Simulation summary

Co3IrSi2 (space group Pmc2_1), neutral silicon monovacancy (VSi) (10-fold site), 24-site supercell, all Δμ = 0 relative to the elemental phases / SOGGA (remark: doubtful: it includes the strain energy of another functional's geometry) / defect formation energy: 4.18 eV
Co2La9Sn3 (space group P-3m1), neutral lanthanum monovacancy (VLa) (14-fold site), 28-site supercell, all Δμ = 0 relative to the elemental phases / r²SCAN+rVV10 / defect formation energy: 2.15 eV